With rev-vdW-DF2, we obtain for the band of the Zn-O stretch of O bonded to two Hf and Zn (mixed with the motion of the slab's own bonds; 2 modes per cell) at the reacting site after the step O-H* + ZnEt2 → O-ZnEt* + C2H6 on hydroxylated monoclinic HfO2(-111), with 2.3 terminal OH and 2.3 bridging OH per nm² (1.3 nm² cell) (remark: not checked against measurements; the product may have lower forms; less sure, as it couples to atoms that were held) an infrared intensity I⊥ (per cell, field perpendicular to the surface plane) of 51 km/mol.

Calculations on the band of the Si-O stretch of OH bonded to Si (mixed with the motion of the slab's own bonds; 2 modes per cell) on dried amorphous SiO2, with strained, exposed Si and 1.4 free OH per nm² (1.5 nm² cell) with r2SCAN+rVV10 (remark: not checked against measurements; one small patch, and a learned potential made the glass) yield an infrared intensity I⊥ (per cell, field perpendicular to the surface plane) of 32 km/mol.

Calculations on the band of the Ge-B stretch of BH2 bonded to Ge and Si (mixed with the Si-B stretch of BH2 bonded to Ge and Si; motion of the slab's own bonds; one mode per cell) at the reacting site after the step B2H6(g) → BH3* + BH3(g) (at the two atoms of one dimer (bare Si and bare Ge)) on Si(001)-2×1 with all other surface sites capped by H (2.4 nm² surface cell) with DFT-PBEsol (remark: not checked against measurements; the product may have lower forms; rough, from few k-points) yield an IR intensity per cell summed over both in-plane directions of 0.7 km/mol.

With DFT-PBEsol, we obtain for the band of the skeletal bend at N bonded to two C and Hf (mixed with the skeletal bend at Hf bonded to five N; 3 modes per cell) at the reacting site after the step N-H* + Hf(NEtMe)4 → N-Hf(NEtMe)3* + HNEtMe on β-Si3N4(0001) with surface densities of 6.0 nm⁻² for NH2 and 6.0 nm⁻² for NH (1.5 nm² surface cell) (remark: not checked against measurements; the product may have lower forms) an infrared intensity I⊥ (per cell, field perpendicular to the surface plane) of 5.5 km/mol.

Calculations on the band of the umbrella of CH3 bonded to N (mixed with the antisymmetric deformation of CH3 bonded to N; antisymmetric deformation of CH3 bonded to Si; the higher in wavenumber of 2 such; one mode per cell) at the reacting site after the step SiMe3(NMe2) → SiMe3* + NMe2* on bare AlN(10-10) (0.9 nm² surface cell) with r2SCAN+rVV10 (remark: not checked against measurements; the product may have lower forms) yield an infrared intensity I⊥ (per cell, field perpendicular to the surface plane) of 0.1 km/mol.

Calculations on the band of the wag of SiH2 bonded to Cl and O (mixed with the scissor of SiH2 bonded to Cl and O; bend of OH bonded to two Al; one mode per cell) at the reacting site after the step O-H* + SiH2Cl2 → O-SiH2Cl* + HCl on hydroxylated α-Al2O3(0001), with 15.3 bridging OH per nm² (1.4 nm² cell) with r2SCAN+rVV10 (remark: not checked against measurements; the product may have lower forms) yield an infrared intensity I⊥ (per cell, field perpendicular to the surface plane) of 17 km/mol.

With r2SCAN+rVV10, we obtain for the band of the C-H stretch of CH bonded to three C (3 modes per cell) at the reacting site after the step C-H* + SiMe3(NMe2) → C-SiMe3* + HNMe2 on diamond(111) with 1 ML of H (one on each surface C atom) (0.9 nm² surface cell) (remark: not checked against measurements; the product may have lower forms) an infrared intensity I⊥ (per cell, field perpendicular to the surface plane) of 0.0 km/mol.

Calculations on the band of the scissor of AsH2 bonded to Ge (one mode per cell) at the reacting site after the step AsH3(g) + H* → AsH2* + H2(g) (at a surface Ge atom) on Ge(111) covered with adsorbed H (1.2 nm² surface cell) with r2SCAN+rVV10 (remark: not checked against measurements; this method's intensities are noisy on Si and Ge, and weak ones by twofold or more; the product may have lower forms) yield an infrared intensity I⊥ (per cell, field perpendicular to the surface plane) of 1.9 km/mol.